Calculated properties

compound & space group & case & functional & ΔV/V0 [%] \\
\hline
Co2Si & P63/mmc & at 8 GPa & GGA-PBEsol & -2.880 \\
rhombohedral C2N3Nb5 & R-3m & pressure: 8 GPa & GGA-PBEsol & -2.350 \\